crystal & case & method & remark & energy of reaction (referenced to the free gas and pristine glass, with the byproduct desorbed to the gas phase, negative when favorable) [eV] \\
\hline
hydrogenated amorphous silicon carbonitride (SiCN:H) with 21% H (modelled as Si46N32C26H28) & reaction Si-H + NH3 → Si-NH2 + H2 of one molecule with one Si-H bond, lowest found in a search over such bonds & rev-vdW-DF2 on r2SCAN+rVV10 geometries & the same calculation in r2SCAN+rVV10 missed its lab check on reaction energies; the glass is a bond-switching model; this glass's gap and easiest reactions may be those of defects & -0.82 \\